DFT results

wurtzite gallium(III) nitride (P6_3mc, No. 186), B–Ca defect pair (BGa–CaGa), charge 0, spin 1/2, about Cs symmetry, nucleus: Ga with 4 N at 1.95 Å, 3.46 Å from the atom with the most spin; DFT-HSE06 (remark: the isotropic part lacks core polarization); principal value of A(⁶⁹Ga) closest to zero -7.93 MHz; ⁶⁹Ga A-tensor eigenvalue of intermediate magnitude -9.14 MHz; principal value of A(⁶⁹Ga) with the greatest magnitude -9.57 MHz